DFT results

formula & space group & theory & result \\
\hline
ordered In$_{0.5}$Al$_{0.25}$Ga$_{0.25}$Sb$_{0.5}$As$_{0.5}$ & No. 42 & DFT (PBEsol) & volumetric mass density 5.261 g cm⁻³; average nearest-neighbor distance ⟨d$_{NN}$⟩ 2.578 Å; cell parameter a 8.575 Å; cell length b 8.654 Å; c lattice constant 12.24 Å; mean distance d$_{avg}$ of the 4 nearest atoms from the Sb site 2.708 Å \\
lutetium niobate (LuNbO$_4$) & No. 115 & SevenNet-0+D3(BJ) (machine-learned potential) & V/N 10.9 A^3/atom \\